At the HSE06 on r2SCAN geometries level, an O atom (bonded to 2 In and 3 Zn; 3.42 Å from the defect) at an O vacancy (charge 0; the missing O was bonded to 1 In, 1 Ga and 1 Zn; nearest metals Ga at 1.5 Å, Zn at 1.7 Å, In at 2.1 Å, Ga at 2.8 Å and Ga at 3.3 Å) in amorphous InGaZnO4 of low density (5.53 g/cm³) (remark: such values missed their lab check; a learned potential made the glass) shows a ¹⁷O quadrupole coupling constant (C_Q) of -1.59 MHz.